BaFe2Cl8 (C2/c) | r2SCAN+U+rVV10 | shortest Fe–Cl distance: 2.21 Å | shortest Ba–Cl distance: 3.13 Å
Sr3Ag2Al4 (C2/m) | DFT-r2SCAN | reflectance at 450 nm: 52 % | reflectance at 550 nm: 51 % | reflectance at 633 nm: 57 % | reflectance at 650 nm: 58 %